amorphous Ga-Zn oxide (Ga:Zn = 1:2), O atom (bonded to 1 Ga and 3 Zn; 3.58 Å from the defect) at an O vacancy (charge +2; the missing O was bonded to 4 Zn; nearest metals Zn at 2.2 Å, Zn at 2.6 Å, Zn at 2.8 Å, Ga at 3.1 Å and Zn at 3.3 Å) / LAK on r2SCAN geometries (remark: such values missed their lab check; a learned potential made the glass; includes a lasting rearrangement of the glass) / C_Q(¹⁷O): 2.06 MHz
AlN, B–vacancy defect pair (B$_{\mathrm{Al}}$–v$_{\mathrm{N}}$), net magnetization 0 μB (q = +3), 1 μB (q = +2) / DFT (r2SCAN) (remark: this method missed its lab check) / (+2/+3) triple donor level above the valence band: 0.69 eV / (+2/+3) triple donor level below the conduction band: 4.21 eV
clean Ru(0001) surface, band of the symmetric Ru-C stretch of C bonded to two C and three Ru (mixed with the Ru-C stretch of CH bonded to two C and Ru; one mode per cell) at the reacting site after the step C5H5* → C5H4* + H* (earlier: Cp is adsorbed alone), cell area 1.0 nm² / DFT-PBEsol (remark: not checked against measurements; the product may have lower forms) / per-cell infrared absorption intensity for light polarized normal to the surface: 2.4 km/mol
ScAl (space group Pm-3m), Al migration by the vacancy mechanism, self-diffusion, rich limits set by the pure elements or spontaneous vacancies, ignoring other compounds / optB86b-vdW on r2SCAN geometries (remark: the same calculation in r2SCAN missed its lab check; the whole cell distorts, so it may depend on the cell's size; an upper bound; diffusion in real samples may be far faster) / diffusion activation energy at the equilibrium vacancy concentration under Sc-rich conditions: 2.96 eV / diffusion activation energy at the equilibrium vacancy concentration under Al-rich conditions: 3.91 eV